RuGe (space group R-3m), on the lattice of PtGe by DFT-r2SCAN => mean distance to the nearest neighbour 2.572 Å, mean distance from the Ru site to its 7 nearest neighbours 2.608 Å
Au2SiS3 (space group Cc, no. 9) by DFT-HSE06 => lowest optical phonon at the zone centre (negative if imaginary) 31.73 cm⁻¹
TiSi3C4 (space group Amm2) by LC-ωPBE => calculated band gap 7.4 eV
CaBiO3 (space group R3, no. 146) by SevenNet-0 (machine-learned potential) (remark: without LO-TO splitting) => highest zone-center phonon frequency 535 cm-1
Sc3ZnC (space group Pm-3m, no. 221) by DFT-PBEsol (remark: doubtful: the average over energy may be far from the value at the Fermi level itself, and can even change the other way) => density of states within about 0.2 eV of the Fermi level 1.445 states/eV per atom
Sr3Ag2Mg2P4 (space group P-3m1), +2% biaxial strain in the (10-10) plane by DFT-r2SCAN => energy relative to the unstrained cell 6.807 meV/atom, mean in-plane stress, positive in tension 2.259 GPa
NbRuIrMo (space group Pmmm) by LAK => density of states within about 0.2 eV of the Fermi level 0.966 states/eV per atom, mean Fermi velocity 5.439 10⁵ m/s
Mg4SSe2Te (space group C2/m, no. 12) by PET-OMAD-S (machine-learned potential) => shear modulus (Hill average) 38.19 GPa, Young's modulus (Hill average) 94.10 GPa, Poisson's ratio (Hill average) 0.232, longitudinal speed of sound in a polycrystal 5.152 km/s, transverse speed of sound in a polycrystal 3.044 km/s, elastic Debye temperature 364.6 K
K2MgGeSeS3 (space group Cm, no. 8) by DFT-PBEsol => bulk modulus 27 GPa
Ca2Pt3Si (space group R-3m) by MS2 => density of states within about 0.2 eV of the Fermi level 0.458 states/eV per atom
SnO2 (space group I-4, no. 82) by MACE-MPA-0 (machine-learned potential) (remark: without LO-TO splitting) => highest zone-center phonon frequency 736 cm-1; vs lab value: SnO2 (rutile, P42/mnm): highest zone-centre phonon = 777 cm⁻¹ (single crystal, B2g mode)
BeCu2Cl4 (space group I-42m) by r2SCAN+D4 => hole mass (harmonic mean over directions) 2.313 m_e